Computed values

Within LDA, CO2 (No. 64) (at 1 GPa) is found to have a harmonic mean of the directional hole effective masses of 2.071 m0.